HSE06 run on quartz (SiO2) [#154], chromium on the silicon site, N↑ − N↓ equivalent to 3 μB at q = -1 and 4 μB at q = -2, higher-lying local minimum at q = -2 (remark: such values missed their lab check) finished: ΔE_rel at q = -1, initial geometry q = -2 = 1.50 eV, Huang–Rhys factor for lattice relaxation after the charge-state change -2 → -1, evaluated in charge state -1 = 41, effective phonon frequency ħΩ for charge state -1 in the -1/-2 configuration coordinate diagram = 30 meV, ΔE_rel at q = -2, initial geometry q = -1 = 1.44 eV, Huang–Rhys factor for lattice relaxation after the charge-state change -1 → -2, evaluated in charge state -2 = 40, effective phonon frequency ħΩ for charge state -2 in the -1/-2 configuration coordinate diagram = 30 meV
DD-r²SCAN run on diamond cubic Si [#227], gold interstitial, N↑ − N↓ equivalent to 1 μB at q = 0 and 0 μB at q = -1, higher-lying local minimum at q = 0 (remark: one charge is never the lowest (negative U); from an extrapolated curve; such values missed their lab check) finished: ΔE_rel at q = -1, initial geometry q = 0 = 0.74 eV
HSE06 run on ferroelectric orthorhombic HfO2, tantalum on the hafnium site, total magnetic moment 0 μB for q = -3 and 1 μB for q = -4 (remark: such values missed their lab check) finished: ΔE_rel at q = -3, initial geometry q = -4 = 1.22 eV, Huang–Rhys factor for lattice relaxation after the charge-state change -4 → -3, evaluated in charge state -3 = 58, effective phonon frequency ħΩ for charge state -3 in the -3/-4 configuration coordinate diagram = 17 meV, ΔE_rel at q = -4, initial geometry q = -3 = 0.95 eV, Huang–Rhys factor for lattice relaxation after the charge-state change -3 → -4, evaluated in charge state -4 = 50, effective phonon frequency ħΩ for charge state -4 in the -3/-4 configuration coordinate diagram = 14 meV
DD-r²SCAN run on 4H-SiC [P63mc], interstitial N, net spin 1 μB at charge +2 and 0 μB at charge +1 (remark: such values missed their lab check) finished: ΔE_rel at q = +2, initial geometry q = +1 = 0.50 eV, Huang–Rhys factor for lattice relaxation after the charge-state change +1 → +2, evaluated in charge state +2 = 6.9, effective phonon frequency ħΩ for charge state +2 in the +2/+1 configuration coordinate diagram = 65 meV, ΔE_rel at q = +1, initial geometry q = +2 = 0.55 eV, Huang–Rhys factor for lattice relaxation after the charge-state change +2 → +1, evaluated in charge state +1 = 7.2, effective phonon frequency ħΩ for charge state +1 in the +2/+1 configuration coordinate diagram = 72 meV
HSE06 run on beta-Si3N4 [P63/m], vanadium (V, which isn't a vacancy) on Si's site, net spin 1 μB at charge 0 and 2 μB at charge -1 (remark: such values missed their lab check) finished: ΔE_rel at q = 0, initial geometry q = -1 = 0.79 eV, Huang–Rhys factor for lattice relaxation after the charge-state change -1 → 0, evaluated in charge state 0 = 10, effective phonon frequency ħΩ for charge state 0 in the 0/-1 configuration coordinate diagram = 68 meV, ΔE_rel at q = -1, initial geometry q = 0 = 0.80 eV, Huang–Rhys factor for lattice relaxation after the charge-state change 0 → -1, evaluated in charge state -1 = 11, effective phonon frequency ħΩ for charge state -1 in the 0/-1 configuration coordinate diagram = 66 meV
HISS run on α-GaN, potassium on the gallium site, total magnetic moment 0 μB for q = +2 and 1 μB for q = +1 (remark: the spin is unsure; may be a broken-symmetry spin state; such values missed their lab check) finished: ΔE_rel at q = +2, initial geometry q = +1 = 0.75 eV, Huang–Rhys factor for lattice relaxation after the charge-state change +1 → +2, evaluated in charge state +2 = 22, effective phonon frequency ħΩ for charge state +2 in the +2/+1 configuration coordinate diagram = 30 meV, ΔE_rel at q = +1, initial geometry q = +2 = 0.77 eV, Huang–Rhys factor for lattice relaxation after the charge-state change +2 → +1, evaluated in charge state +1 = 21, effective phonon frequency ħΩ for charge state +1 in the +2/+1 configuration coordinate diagram = 32 meV
HISS run on m-ZrO2, chromium on the zirconium site, total magnetic moment 2 μB for q = 0 and 3 μB for q = -1 (remark: such values missed their lab check) finished: ΔE_rel at q = 0, initial geometry q = -1 = 1.18 eV, Huang–Rhys factor for lattice relaxation after the charge-state change -1 → 0, evaluated in charge state 0 = 22, effective phonon frequency ħΩ for charge state 0 in the 0/-1 configuration coordinate diagram = 48 meV, ΔE_rel at q = -1, initial geometry q = 0 = 1.45 eV, Huang–Rhys factor for lattice relaxation after the charge-state change 0 → -1, evaluated in charge state -1 = 30, effective phonon frequency ħΩ for charge state -1 in the 0/-1 configuration coordinate diagram = 44 meV
HISS run on alpha-Al2O3 [#167], selenium on the oxygen site, total magnetic moment 0 μB for q = +4 and 1 μB for q = +3 (remark: it has rearranged away from the named sites; one charge is never the lowest (negative U); an unsure charge correction; such values missed their lab check) finished: ΔE_rel at q = +4, initial geometry q = +3 = 2.32 eV, Huang–Rhys factor for lattice relaxation after the charge-state change +3 → +4, evaluated in charge state +4 = 46, effective phonon frequency ħΩ for charge state +4 in the +4/+3 configuration coordinate diagram = 45 meV, ΔE_rel at q = +3, initial geometry q = +4 = 2.15 eV, Huang–Rhys factor for lattice relaxation after the charge-state change +4 → +3, evaluated in charge state +3 = 50, effective phonon frequency ħΩ for charge state +3 in the +4/+3 configuration coordinate diagram = 38 meV